DFT results

With DFT-r2SCAN, we obtain for amorphous Ta0.4Si0.39Y0.12Ti0.09O2.14 (remark: a learned potential made the glass) a formation energy of -3.047 eV per atom.
Calculations on amorphous Al0.7Si0.2Sc0.1O1.6 with DFT-r2SCAN (remark: a learned potential made the glass) yield a formation energy of -3.127 eV per atom.